First-principles data

[r²SCAN] aluminium nitride: calculated widest gap near the Fermi level = 4.820 eV, calculated gap between filled and empty levels = 4.820 eV [lab value: band gap 6.2 eV (adamantine, 300 K)]